Computed values

compound	system	theory	remark	result
SiO<sub>2</sub>-on-silicon system with (110) substrate orientation	Si atom (bonded to 1 O at 1.65 Å and 3 Si at 2.35 to 2.39 Å; 1.0 Å into the Si from the interface) in a stack	PBEsol ΔSCF on HSE06 geometries	atoms' shifts narrowly missed their lab check; one small model of the interface; the frozen core made Si's shifts 12% too large in test molecules	Si 2p chemical shift from the average binding energy in the bulk-like region of the elemental Si 0.74 eV; initial-state Si 2p core-level shift with respect to the average line position in the Si interior 0.37 eV; final-state term of ΔE<sub>B</sub>(Si 2p) relative to the mean line in the Si interior 0.37 eV
4H-SiC	F on the C site, 4H polytype, charge +1, on the C site with 4 Si at 1.89 Å, atom: Si with 1 F at 1.80 Å and 3 C at 1.82 to 1.86 Å, 1.8 Å from the defect	r²SCAN ΔSCF	such values missed their lab check; the frozen core may make Si's shifts 10 to 20% too large	Si 2p BE shift referenced to the same crystallographic site in the pristine host 1.46 eV; Si 2p binding energy minus its site-averaged value in the defect-free lattice 1.47 eV; initial-state component of the silicon 2p XPS chemical shift, referenced to the same crystallographic site in the defect-free host 1.46 eV; final-state contribution to the Si 2p core-level shift relative to the same site in the perfect crystal 0.00 eV